{"formula": "amorphous Si68Ca32 oxide", "xc": "r2SCAN+rVV10", "remark": "a learned potential made the glass", "harmonic heat capacity (100 K) [J/(g K)]": 0.287, "harmonic heat capacity (150 K) [J/(g K)]": 0.438, "harmonic heat capacity (200 K) [J/(g K)]": 0.559, "harmonic heat capacity (250 K) [J/(g K)]": 0.655, "harmonic heat capacity (300 K) [J/(g K)]": 0.733, "harmonic heat capacity (400 K) [J/(g K)]": 0.849}
{"formula": "melt-quenched amorphous Zr₀.₅₃Cu₀.₂Ni₀.₁₆Ta₀.₁₁", "xc": "DFT-r2SCAN", "remark": "a learned potential made the glass; not converged", "thermopower at 300 K [μV/K]": 3.4}
{"formula": "glassy silicon magnesium oxynitride (Si₀.₉₁Mg₀.₀₉O₀.₅₈₈N₀.₈₈₂)", "xc": "r2SCAN+rVV10", "remark": "a learned potential made the glass", "electronic dielectric constant": 3.35, "static dielectric constant": 7.38}
{"formula": "glassy zirconium-oxygen (33.3 at.% Zr and 66.7 at.% O)", "case": "B-for-Zr substitution", "xc": "DFT-HSE06", "remark": "this method failed its lab check; a learned potential made the glass; the carrier often lies away from the defect", "standard deviation over sites of the transition level above valence band (0/-1) [eV]": 0.10}
{"formula": "amorphous Ta44Al26Si20Ti10 oxide", "xc": "DFT-r2SCAN", "remark": "a learned potential made the glass", "formation energy [eV/atom]": -2.993}
{"formula": "glassy Hf₀.₃₅Al₀.₂₃Si₀.₂₂Zr₀.₂Ox", "xc": "r2SCAN with HSE06's shift", "remark": "a learned potential made the glass", "computed Tauc gap [eV]": 5.618, "refractive index at 633 nm": 1.878}
{"formula": "glassy As₀.₃₉Te₀.₃₃Se₀.₂₈", "xc": "r2SCAN+rVV10", "remark": "a learned potential made the glass; its conductivities tend to be high", "Cahill-Pohl minimum thermal conductivity at 300 K [W/(m K)]": 0.26, "Cahill-Pohl minimum thermal conductivity at high temperature [W/(m K)]": 0.26, "longitudinal speed of sound [km/s]": 2.23, "transverse speed of sound [km/s]": 1.20}
{"formula": "glassy C₀.₆₉H₀.₁₃Si₀.₁₁O₀.₀₇ (2.649 g/cc)", "xc": "r2SCAN+rVV10", "remark": "a learned potential made the glass; this method failed its lab check; its conductivities tend to be low", "Allen-Feldman thermal conductivity at 300 K [W/(m K)]": 1.35, "thermal diffusivity at 300 K [mm²/s]": 0.668}
{"formula": "glassy LaAlOx (La:Al = 56:44)", "xc": "r2SCAN+rVV10", "remark": "a learned potential made the glass; this method failed its lab check; its conductivities tend to be low", "Allen-Feldman thermal conductivity (100 K) [W/(m K)]": 0.394, "Allen-Feldman thermal conductivity (150 K) [W/(m K)]": 0.538, "Allen-Feldman thermal conductivity (200 K) [W/(m K)]": 0.638, "Allen-Feldman thermal conductivity (250 K) [W/(m K)]": 0.706, "Allen-Feldman thermal conductivity (400 K) [W/(m K)]": 0.813, "Allen-Feldman thermal conductivity (500 K) [W/(m K)]": 0.845}
{"formula": "amorphous C58Si26H16 at 2.070 g/cm³", "xc": "r2SCAN+rVV10", "remark": "a learned potential made the glass", "Young's modulus [GPa]": 143.875, "mean bond length [Å]": 1.771, "formation energy [eV/atom]": 0.369, "pressure [GPa]": -1.722}
{"formula": "glassy strontium-titanium-oxygen (20 at.% Sr, 20 at.% Ti and 60 at.% O)", "case": "interstitial Ag atom, averaged over sites", "xc": "DFT-HSE06", "remark": "this method missed its lab check; a learned potential made the glass", "vertical level above valence band (charge -1 to 0) [eV]": 2.78, "vertical level below conduction band (charge -1 to 0) [eV]": 2.03}
{"formula": "amorphous Si94B6 oxide", "xc": "r2SCAN+rVV10", "remark": "a learned potential made the glass", "harmonic heat capacity (100 K) [J/(g K)]": 0.261, "harmonic heat capacity (150 K) [J/(g K)]": 0.410, "harmonic heat capacity (200 K) [J/(g K)]": 0.537, "harmonic heat capacity (250 K) [J/(g K)]": 0.645, "harmonic heat capacity (300 K) [J/(g K)]": 0.737, "harmonic heat capacity (400 K) [J/(g K)]": 0.880}
{"formula": "glassy La₀.₃₉Si₀.₃₆Al₀.₂₅Ox", "xc": "r2SCAN+rVV10", "remark": "a learned potential made the glass", "density [g/cm³]": 4.351, "Young's modulus [GPa]": 80.304, "mean coordination of the cations": 5.338, "mean bond length [Å]": 2.135, "formation energy [eV/atom]": -3.391}
{"formula": "glassy silicon aluminum lanthanum oxynitride (Si₀.₅₁Al₀.₃La₀.₁₉O₀.₈₉₆N₀.₅₇₃)", "xc": "DFT-HSE06", "remark": "a learned potential made the glass", "computed gap with tail states [eV]": 4.193}
{"formula": "melt-quenched amorphous W₀.₅₁Y₀.₂Al₀.₁₇Ta₀.₁₂", "xc": "DFT-r2SCAN", "remark": "a learned potential made the glass; some cells are partly ordered; this method failed its lab check", "total thermal conductivity (600 K) [W/(m K)]": 8.48}
{"formula": "glassy Te₀.₅₂₃₈Ge₀.₃₈₁Sb₀.₀₉₅₂", "xc": "r2SCAN+rVV10", "remark": "a learned potential made the glass; this method failed its lab check; its conductivities tend to be low", "Allen-Feldman thermal conductivity (100 K) [W/(m K)]": 0.158, "Allen-Feldman thermal conductivity (150 K) [W/(m K)]": 0.165, "Allen-Feldman thermal conductivity (200 K) [W/(m K)]": 0.167, "Allen-Feldman thermal conductivity (250 K) [W/(m K)]": 0.169, "Allen-Feldman thermal conductivity (400 K) [W/(m K)]": 0.170, "Allen-Feldman thermal conductivity (500 K) [W/(m K)]": 0.170}